| compound | space group | system | method | result |
|---|---|---|---|---|
| AuGa intermetallic | Pnma, No. 62 | (110) face, film thickness 6.2 Å | r²SCAN | mean distance to the nearest neighbour 2.520 Å; distance between the film's outermost nuclei 5.697 Å; shortest distance between two atoms 2.491 Å |
| TiMoMn$_{4}$ intermetallic | F-43m, No. 216 | Cd$_\text{Mn}$ center, site fraction 1/16 | DFT-LDA | density of states within about 0.4 eV of the Fermi level 1.374 states/eV per atom |